DFT results

When Fe<sub>9</sub>Se<sub>8</sub> (space group Fm-3m) is calculated with DFT-PBEsol (remark: doubtful), the net spin moment is 0.83 μB/atom. When CrAs (space group I4<sub>1</sub>md) is calculated with PBEsol+SOC, the net spin moment is 1.40 μB/atom. When CrAs (zincblende, F-43m) is measured, the saturation moment per atom is 1.5 μB (film, 300 K, epitaxial on GaAs(001), field in plane, SQUID magnetometry). When ScTiCu (space group Cmmm) is calculated with DFT-r2SCAN (remark: doubtful), the net spin moment is 0.25 μB/atom. We ran PBEsol+SOC on Ca4Co3Ir3Pb2 (space group R-3m) and found that its net spin moment is 0.31 μB/atom. We ran DFT-PBEsol on MnPdP (space group P-62m) (spins parallel) and found that its net spin moment is 0.93 μB/atom. When Co3Ni3Sn2 (space group Pm) is calculated with DFT-PBEsol, the net spin moment is 0.46 μB/atom. We ran RS-DDH on MnTiF<sub>6</sub> (space group Fm-3m) and found that its net spin moment is 0.62 μB/atom. We ran DFT-PBEsol on La<sub>6</sub>IrO<sub>12</sub> (space group R-3) and found that its net spin moment is 0.16 μB/atom. We ran PBEsol+SOC on CoPt<sub>4</sub>Ge<sub>3</sub> (space group I4/mmm) and found that its net spin moment is 0.00 μB/atom. We ran DFT-PBEsol on Ta<sub>2</sub>TiWCo<sub>8</sub> (space group P-4m2) (at 2 GPa) and found that its net spin moment is 0.17 μB/atom. We ran HSEsol on MnPdSb<sub>4</sub> (space group P2/m) (spins parallel) and found that its net spin moment is 0.41 μB/atom. We ran DFT-PBEsol on Mn<sub>2</sub>Ge (space group P6<sub>3</sub>/mmc) (-3% uniaxial strain along [0001]) and found that its net spin moment is 1.28 μB/atom. When FePt<sub>3</sub>B<sub>4</sub> (space group Pmm2) is calculated with TM, the net spin moment is 0.12 μB/atom. When Cr<sub>2</sub>SbTe<sub>6</sub> (space group P-31m) is calculated with r²SCAN+rVV10, the net spin moment is 0.53 μB/atom. When CrGa (space group Fd-3m) (on the lattice of CrAl) is calculated with HISS, the net spin moment is 0.00 μB/atom. When Rb2MnF4 (space group Fmmm) is calculated with PBEsol+U, the net spin moment is 0.00 μB/atom. When Ti<sub>2</sub>Co (space group I4/mmm) (+2.4% uniaxial strain along [110]) is calculated with optB88-vdW+SOC, the net spin moment is 0.07 μB/atom. We ran rev-vdW-DF2+SOC on Nb<sub>2</sub>VS<sub>2</sub>Se<sub>4</sub> (space group P3m1) and found that its net spin moment is 0.09 μB/atom. We ran DFT-r2SCAN on ordered CrSeCl<sub>0.5</sub>I<sub>0.5</sub> (space group Pmm2) and found that its net spin moment is 1.00 μB/atom. When Ba<sub>2</sub>FeTaO<sub>6</sub> (space group P4/mmm) (-0.8% biaxial strain in the (001) plane) is calculated with HSE12s (remark: not the ground state), the net spin moment is 0.50 μB/atom. When CoPd<sub>2</sub> (space group Immm) (spins parallel) is calculated with BEEF-vdW, the net spin moment is 0.88 μB/atom. When cubic LaFeO3 (space group Pm-3m) is calculated with SCAN, the net spin moment is 0.85 μB/atom. In the lab, LaFeO3 (orthorhombic perovskite, Pnma) shows a saturation moment per atom of 0.0088 μB (single crystal, in a saturating field, weak ferromagnetic moment of canted antiferromagnet, bulk). We ran rMS-RPBEl on PdNi<sub>2</sub> (space group P-3m1) (+1.5% biaxial strain in the (0001) plane, other dimensions held) and found that its net spin moment is 0.61 μB/atom. We ran PBEsol+SOC on Hf2Mn4Al3 (space group P-3m1) (spins alternating (11-20) planes) and found that its net spin moment is 0.00 μB/atom.